Formula & Symmetry & Functional & Theoretical density [g cm⁻³] & E_hull (compound itself excluded from the hull) [meV/atom] & Cohesive energy of the solid [eV per atom] & Electronic density of states at the Fermi level N(EF) [per eV per atom] \\
\hline
La2Co3 & No. 64 & r2SCAN meta-GGA & 7.56 & 21 & 4.43 & 0.69 \\